Simulation summary

At the r2SCAN+rVV10 level, SrAlH$_4$I (No. 85) shows a net magnetization of 0.00 μB/atom.

At the DFT-PBE level, Ba3Rh4Pb4 (I4/mmm) shows a volume per atom of 28.7 Å^3/atom.

At the DFT-PBE level, CsTh3Sb4 (R-3m) shows a volume per atom of 37.4 Å^3/atom.

At the PBE with harmonic transition-state theory and trapping level, hydrogen dissolved in Rh alloyed with 10 ppm Pt at 143 °C under +0.8 GPa (remark: positive pressure is hydrostatic tension) shows a log10 of the effective diffusion coefficient in m² s⁻¹ of -12.10 and a log10 of the permeability in mol m⁻¹ s⁻¹ Pa^(−1/2) of -14.96.

According to DFT-r2SCAN, Ac$_3$Au$_2$Si$_2$ (No. 44) has a density ρ of 9.52 g cm⁻³, an energy above the lowest-energy combination of other phases of 47 meV atom⁻¹, an E$_{coh}$ per atom of 4.61 eV per atom and a DOS(E$_F$) of 0.71 per eV per atom.

At the DFT-r2SCAN level, MgWO$_4$·H$_2$O (No. 15) shows an ε$_∞$ (r2SCAN) of 2.71.

According to our DFT code (LDA), NbN-gated GaN with a 14-monolayer nitride barrier (layer sequence 9×Al, 1×In, 4×Al) and In in channel monolayer 5 at strain ε = −1% (remark: planes in order from the GaN) has a sheet carrier density n$_s$ of 19.3 10¹²/cm², a smallest buckling of any nitride plane of 0.56 Å, a depth of the 2DEG in the channel of 9.70 Å and an energy spacing of the quantised sub-bands of 0.902 eV.

At the r2SCAN+rVV10 level, tetragonal thallium indium telluride (No. 140) shows a density ρ of 7.23 g cm⁻³, an energy above the lowest-energy combination of other phases of -82 meV atom⁻¹ and an E$_{coh}$ per atom of 2.96 eV per atom.

According to B3LYP-D3(BJ) saddle energies with OrbMol vibrations in transition-state theory and a hole-coating simulation, BCl$_3$ at a temperature of 100 °C has a log₁₀ of the exposure P·t required to coat the hole, in Pa·s of 1.59 and a base-10 logarithm of the coverage fraction on the slower surface of -4.19.

At the DFT-r2SCAN level, K$_4$Na$_5$Lu$_9$O$_{18}$ (No. 164) shows a net magnetization of 0.00 μB/atom.

According to HSE06+D3, YOAt (No. 12) has a formation energy per atom of -2.83 eV per atom.

Experimentally, BaSnS2 (orthorhombic) has a density of 4.586 g/cm³ (experimental). According to vdW-DF-cx, BaSnS$_2$ (No. 11) has a density ρ of 4.69 g cm⁻³.

At the DFT-HSE06 level, strontium thioaluminate (No. 4) shows a calculated E$_g$^dir of 5.13 eV.

According to DFT-r2SCAN, Al$_6$C$_3$N$_2$ (No. 166) has a calculated band gap E$_g$ of 1.98 eV.

At the learned potential, on a structure that it relaxed and DFT didn't level, GdCoP$_2$ (001) (No. 129) shows an E$_{ads}$(C) from an ML potential on its own relaxed geometry without DFT relaxation of 3.39 eV, a ML-potential ΔE$_{ads}$(CH$_3$) on the ML-relaxed, not DFT-relaxed, structure of 1.36 eV and an adsorption energy difference (C minus CH$_3$) from a machine-learning interatomic potential at its own optimized geometry without DFT reoptimization of 2.03 eV.

At the r2SCAN+rVV10 level, HgSnCl$_6$ (No. 148) shows a volume per atom of 24.7 Å^3/atom.

According to r2SCAN+rVV10, La$_3$InB (221) (No. 221) has a surface energy per unit area of 0.93 J/m².

At the DD-r2SCANH with spin-orbit coupling level, NbOCl2 (C2/m) shows a calculated band gap E$_g$ of 2.21 eV.

According to VASP (PBEsol with hybrid band edges), 10^17.7 cm⁻³ Mg-doped GaN from growth at 700 °C and anion share 1 has an acceptor ionization energy E$_A$ of 0.529 eV.

According to VASP (PBEsol with hybrid band edges), 350 °C-annealed GaSb with an AlSb content of 40% and zinc doping of 10^20.52 cm⁻³ (growth conditions: 700 °C, anion share 0.6, 10^−3 bar hydrogen) has an acceptor ionization energy E$_A$ of 0.0198 eV and a log₁₀(solubility/cm⁻³) of 20.14.

At the VASP (PBEsol with hybrid band edges) level, 10^15.8 cm⁻³ Ti-doped MoSe$_2$ from growth at 1100 °C and anion share 0.7 (remark: an upper limit) shows a log10 of the compensating charge density in cm⁻³ of 12.

At the VASP (PBEsol with hybrid band edges) level, GaSe, doped with 10^16.55 cm⁻³ Be, grown at 550 °C with anion share 1 shows a log10 of the hole concentration in cm⁻³ of 13.67 and a μ − μ$_{sat}$ of 0.134 eV.

According to DD-r2SCANH, beryllium silicon nitride (No. 33) has a calculated band gap E$_g$ of 7.72 eV.

According to our DFT code (r2SCAN), CH$_3$/Si(111) under +0.5% strain has an ionisation energy of 3.85 eV.

According to DFT-r2SCAN, CrFeP$_2$ (No. 26) has a density ρ of 5.87 g cm⁻³, an energy above the lowest-energy combination of other phases of 40 meV atom⁻¹, an E$_{coh}$ per atom of 4.20 eV per atom and a DOS(E$_F$) of 0.14 per eV per atom.

According to our DFT code (r2SCAN, Freysoldt), three-coordinated O vacancy next to Ti and Sc dopants in HfO$_2$ (Δμ(O) = −2.6 eV) (remark: Fermi level 2 eV below the conduction edge) has a formation energy E$_f$ of 2.05 eV.

At the G0W0 from r2SCAN level, TlYO$_2$Br$_2$ (No. 11) shows a calculated electronic energy gap E$_g$ in the G0W0 approximation of 3.18 eV.

According to DFT-r2SCAN, ReB2-type tungsten diboride has a formation energy per atom of -0.37 eV per atom.

According to r2SCAN+rVV10, Ruddlesden–Popper LiLaTiO$_4$ has a density ρ of 5.03 g cm⁻³ and an E$_{coh}$ per atom of 6.53 eV per atom.

According to r2SCAN+D4, Cu2IBr (P4/nmm) has a volume per atom of 24.1 Å^3/atom.

At the PBE-D3(BJ) level, LAU-type SiO$_2$ (290 K, 3 bar) shows an E − E$_{quartz}$ of 11.5 kJ/mol per T.

At the r2SCAN+rVV10 level, aluminium oxybromide (No. 59) shows a formation energy per atom of -2.38 eV per atom.